Simulation summary

With HSE06, we obtain for the Cl-decorated Ge dangling-bond defect (two Ge-Ge back bonds, one Ge-O back bond) close to the Ge(001)-GeO$_2$ interface (0.8 Å deep in Ge, measured from interface 1) (remark: one site in one model) a total spin magnetization in charge state 0 of 0.00 μB, a distance from the Cl atom to its nearest bonded neighbor, Ge, in the 0 charge state of 2.145 angstrom and an IAO charge on the chlorine atom (q = 0) of -0.22 e.

With HSE06, we obtain for N_O point defect close to the interface of amorphous Al$_2$O$_3$ on amorphous InGaZn$_4$O$_7$ (6.4 Å from interface 1 in a-InGaZn$_4$O$_7$, coordinated by 1 Ga, 1 In and 2 Zn) (remark: one site in one model) a total spin magnetization in charge state +3 of 2 μB, a distance from the N atom to its nearest bonded neighbor, O, in the +3 charge state of 1.242 angstrom, an IAO charge on the nitrogen atom (q = +3) of -0.13 e and a largest atomic Hirshfeld spin population, on N, charge state +3 of 1.08 μB.

With HSE06, we obtain for Zr substituting for Pt in free-standing monolayer 1T-PtSe$_2$ (remark: such sites, shapes and spins missed their lab check) a total magnetic moment (spin only) in charge state +1 of 1 μB, a d$_{min}$(Zr–Se) in charge state +1 of 2.56 angstrom, a Bader charge of the Zr atom in charge state +1 of 2.00 e, a total magnetic moment (spin only) in charge state 0 of 0.0 μB, a d$_{min}$(Zr–Se) in charge state 0 of 2.61 angstrom and a Bader charge of the Zr atom in charge state 0 of 2.07 e.

Calculations on an O vacancy near the interface of HfO2 on GaN(0001) (0.8 Å into the amorphous HfO2 from interface 1, the Ga face, (0001), of GaN against HfO2, at a site bonded to 1 Ga + 2 Hf) with HSE06 (remark: one site in one model) yield a total spin magnetization in charge state +2 of 0.00 μB and a shortest Ga–Hf separation across the vacancy, charge state +2 of 4.11 angstrom.

With HSE06, we obtain for V_C near the SiO$_2$/4H-SiC(1$\bar{1}$00) interface (4H-SiC side of interface 2, depth 5.6 Å, site with 4 Si neighbors) (remark: one site in one model) a total spin magnetization in charge state +1 of 1 μB, a d(Si–Si), shortest across the vacancy in the +1 charge state of 3.01 angstrom and a largest atomic Hirshfeld spin population, on Si, charge state +1 of 0.20 μB.

With HSE06, we obtain for N on O's site with added H near the interface of amorphous SiO2 on amorphous InGaZnO4 (3.0 Å into the amorphous InGaZnO4 from interface 1) (remark: one site in one model; the passivant doesn't stay bonded at the defect; its depth differs with its charge) a total spin magnetization in charge state +3 of 1 μB and a largest atomic Hirshfeld spin population, on N, charge state +3 of 0.63 μB.

Calculations on a V_As centre in the near-interface region of Al$_2$O$_3$ on cation-terminated In$_{0.5}$Ga$_{0.5}$As(001) (distance into In$_{0.5}$Ga$_{0.5}$As from interface 1 of 7.9 Å, interface 1 being the upper (001) face of In$_{0.5}$Ga$_{0.5}$As with cation termination, against Al$_2$O$_3$, neighbours 2 Ga + 2 In) with HSE06 (remark: one site in one model) yield a total spin magnetization in charge state 0 of 1 μB, a d(In–In), shortest across the vacancy in the 0 charge state of 3.02 angstrom and a largest atomic Hirshfeld spin population, on Ga, charge state 0 of 0.34 μB.

Calculations on P replacing In near the interface of Al$_2$O$_3$ on In-terminated InP(001) (distance into InP from interface 1 of 0.4 Å, interface 1 being the upper (001) face of InP with cation termination, against Al$_2$O$_3$, neighbours 3 O + 2 P) with HSE06 (remark: one site in one model) yield a total spin magnetization in charge state -1 of 1 μB, a distance from the P atom to its nearest bonded neighbor, O, in the -1 charge state of 1.666 angstrom, an IAO charge on the phosphorus atom (q = -1) of 0.56 e and a largest atomic Hirshfeld spin population, on P, charge state -1 of 0.59 μB.

Calculations on V_Si near the Al$_2$O$_3$/4H-SiC(0001) interface (depth 5.9 Å in 4H-SiC from interface 1, Si-face (0001) 4H-SiC/Al$_2$O$_3$, 4-fold C-coordinated site) with HSE06 (remark: one site in one model; the defect moves or rebonds away from this site) yield a total spin magnetization in charge state +2 of 0.00 μB and a d(C–C), shortest across the vacancy in the +2 charge state of 1.51 angstrom.

Calculations on an O vacancy near the interface of orthorhombic Hf0.5Zr0.5O2(100) on amorphous Al2O3 (2.1 Å into the orthorhombic Hf0.5Zr0.5O2 from interface 1, at a site bonded to 2 Hf + 1 Zr) with HSE06 (remark: one site in one model) yield a total spin magnetization in charge state -2 of 0.00 μB and a shortest Zr–Hf separation across the vacancy, charge state -2 of 3.26 angstrom.

With HSE06, we obtain for interstitial H near the interface of orthorhombic HfO2(100) on amorphous Al2O3 (3.5 Å into the amorphous Al2O3 from interface 1, bonded to 1 O at charge +1, bonded to 2 Al at charge -1) (remark: one site in one model) a total spin magnetization in charge state 0 of 1 μB, an IAO charge on the hydrogen atom (q = 0) of 0.04 e and a largest atomic Hirshfeld spin population, on H, charge state 0 of 0.41 μB.

Calculations on an O vacancy near the interface of orthorhombic HfO$_2$(100) on amorphous SiO$_2$ (o-HfO$_2$, d = 1.8 Å from interface 1, 3 Hf neighbours) with HSE06 (remark: one site in one model) yield a total spin magnetization in charge state -1 of 1 μB, a d(Hf–Hf), shortest across the vacancy in the -1 charge state of 3.50 angstrom and a largest atomic Hirshfeld spin population, on Hf, charge state -1 of 0.21 μB.